Fm-3m TiN(100) on Fm-3m TiC(100), fit 2 by r2SCAN+rVV10 → work of separation W_sep 1.32 J/m², d_min (film–substrate) 2.18 angstrom, contact potential difference (CPD) -1.68 eV
hexagonal GaN (0001)A/trigonal MgCl₂ (0001) stack, coincidence cell 2 by r2SCAN+rVV10 → work of separation W_sep 0.162 J/m², d_min (film–substrate) 2.09 angstrom, dipole-induced potential shift at the interface -0.904 eV
orthorhombic Ti₈ON₃ in Immm by r²SCAN → formation energy -1.58 eV/atom
tetragonal Sr-Ta-Ir compound SrTa₂Ir₂ in I4/mmm, wavelength: 633, thickness: 10 by r2SCAN, from the optical spectrum → free-carrier plasma energy 3.87 eV
SrSnO₃/BiGaO₃ heterojunction, pseudomorphic on KSbO₃(001) by a dielectric-dependent hybrid+SOC (remark: this method failed a lab check: barrier for electrons) → conduction band offset of BiGaO₃ with respect to SrSnO₃ 0.203 eV
hexagonal MoS₂ (0001)/tetragonal MgF₂ (100) stack, coincidence cell 2 by r2SCAN+rVV10 → work of separation W_sep 0.197 J/m², d_min (film–substrate) 3.01 angstrom, dipole-induced potential shift at the interface 0.0204 eV
interface between Pt (111) and orthorhombic perovskite-type NaTaO₃ (120) by r2SCAN+rVV10 → equilibrium interface separation deq 1.87 angstrom
cubic Cu₃TaSe₄ (110) deposited on hexagonal WSe₂ (0001) by r2SCAN+rVV10 with HSE06 band edges → valence band offset of Cu₃TaSe₄ with respect to WSe₂ 0.357 eV, conduction band offset of Cu₃TaSe₄ with respect to WSe₂ 1.34 eV
hexagonal Sr₃GaN₃ (0001) deposited on fluorite ThO₂ (111) by r2SCAN+rVV10 with HSE06 band edges → valence band offset of Sr₃GaN₃ with respect to ThO₂ 2.01 eV, conduction band offset of Sr₃GaN₃ with respect to ThO₂ -2.60 eV
tetragonal PdHg (110)/tetragonal PbTiO₃ (100) stack by r2SCAN+rVV10 → d_min (film–substrate) 2.28 angstrom, dipole-induced potential shift at the interface 0.935 eV
fcc Ag (110)/orthorhombic Al₂TiO₅ (010) stack by r2SCAN+rVV10 → d_min (film–substrate) 2.26 angstrom, dipole-induced potential shift at the interface -0.519 eV
Hf₀.₃Si₀.₇O₂ in contact with GaN by r2SCAN with hybrid band edges (remark: a learned potential made the glass) → VBO (barrier for holes from GaN into Hf0.3Si0.7O2) 2.07 eV
fcc Pb (110)/tetragonal SrCu₂O₂ (100) stack by r2SCAN+rVV10 (remark: this method failed a lab check: work of separation) → work of separation W_sep 0.815 J/m²
amorphous Mg0.6Be0.4O1 on GaN by dielectric-dependent PBE0 (remark: a learned potential made the glass) → calculated insulator bandgap Eg 6.62 eV
orthorhombic iron boride (FeB₂) in Pnma, (210) surface, no spin by r²SCAN → WF 4.60 eV
In gate on HfO₂ by r2SCAN with HSE06 band edges (remark: a learned potential made the glass; doubtful) → p-type Schottky barrier height 3.84 eV
Sb₃Ni gate on ZrO₂ by r2SCAN with HSE06 band edges (remark: a learned potential made the glass; doubtful) → p-type Schottky barrier height 3.21 eV
interface between AgMg (110) and rock salt-type TiC (001) by r2SCAN+rVV10 → work of separation W_sep 1.67 J/m², work of adhesion Wad (at most 2γ_metal) 1.67 J/m², contact angle 58.0 °, equilibrium interface separation deq 2.21 angstrom
antifluorite Na₂Te (111) covered by fcc Ag (111) by r2SCAN+rVV10 with HSE06 band edges (remark: this method failed a lab check: a barrier's change between two metals on one substrate) → n-type Schottky barrier height 0.814 eV, p-type Schottky barrier height 1.91 eV
orthorhombic YF₃ (101) covered by cubic Yb (111) by r2SCAN+rVV10 with HSE06 band edges (remark: this method failed a lab check: a barrier's change between two metals on one substrate) → n-type Schottky barrier height 1.99 eV, p-type Schottky barrier height 8.32 eV
PbHfO₃/PbHf₀.₂₅Zr₀.₇₅O₃ heterojunction, pseudomorphic on SrZr₀.₇₅Ti₀.₂₅O₃(001) by a dielectric-dependent hybrid+SOC → valence band offset of PbHfO3 with respect to PbHf0.25Zr0.75O3 -0.0340 eV, calculated bandgap of PbHfO₃ 3.50 eV, calculated bandgap of PbHf0.25Zr0.75O3 3.44 eV
rock-salt LiF (100) deposited on cubic Si (100), coincidence cell 3 by r2SCAN+rVV10 with HSE06 band edges → valence band offset of LiF with respect to Si -5.76 eV, conduction band offset of LiF with respect to Si 4.97 eV
R-3m Tl2O(0001) on R-3m KErS2(0001) by r2SCAN+rVV10 → work of separation W_sep 0.233 J/m², d_min (film–substrate) 3.42 angstrom, dipole-induced potential shift at the interface 2.00 eV
R3m NiS(10-11) on F-43m BP(100) by r2SCAN+rVV10 → d_min (film–substrate) 1.91 angstrom, dipole-induced potential shift at the interface 0.192 eV
TiZr on amorphous ZrO2 by r2SCAN with HSE06 band edges (remark: a learned potential made the glass; doubtful) → p-type Schottky barrier height 4.20 eV
Pm-3m LaPb3(100) on I41/a BaWO4(001) by r2SCAN+rVV10 (remark: this method failed a lab check: work of separation) → work of separation W_sep 0.617 J/m²
Cc Cu2SiSe3(010) on Pnnm CaBr2(010) by r2SCAN+rVV10 with HSE06 band edges → valence band offset of Cu₂SiSe₃ with respect to CaBr₂ 2.36 eV, conduction band offset of Cu₂SiSe₃ with respect to CaBr₂ -2.11 eV
cubic RbI (100)/rhombohedral Al₂O₃ (112̄3) stack by r2SCAN+rVV10 → work of separation W_sep 0.810 J/m², d_min (film–substrate) 2.63 angstrom, dipole-induced potential shift at the interface -0.692 eV
TiO₂ (100) [P4₂/mnm]/tetragonal SnO₂ (110) stack, coincidence cell 2 by r2SCAN+rVV10 → work of separation W_sep 1.41 J/m², d_min (film–substrate) 1.77 angstrom, dipole-induced potential shift at the interface -0.00497 eV
fcc Pd (111)/rhombohedral Bi₂Se₃ (0001) stack by r2SCAN+rVV10 → d_min (film–substrate) 2.38 angstrom, dipole-induced potential shift at the interface 0.280 eV
P4/mbm Mo3B2(100) on Fd-3m Si(100) by r2SCAN+rVV10 with HSE06 band edges (remark: this method failed a lab check: a barrier's change between two metals on one substrate) → n-type Schottky barrier height 0.609 eV, p-type Schottky barrier height 0.506 eV
triclinic Cu-Ag compound Cu₁₃Ag₇ in P1, (11̄0) surface by r²SCAN → surface energy per unit area 1.19 J/m²